Crystal	Space group	Method	Result
rhombohedral Cu$_{3}$LaCs$_{2}$F$_{12}$	R$\bar{3}$m, No. 166	r2SCAN	spontaneous magnetization 0.16 T; DOS spin polarization at E$_{F}$ -100 %
ScZrPd3	C2/m	r2SCAN	mean Bader basin volume V$_{Bader}$ of Sc 10.7 Å3; mean Bader basin volume V$_{Bader}$ of Zr 13.8 Å3; mean Bader basin volume V$_{Bader}$ of Pd 20.7 Å3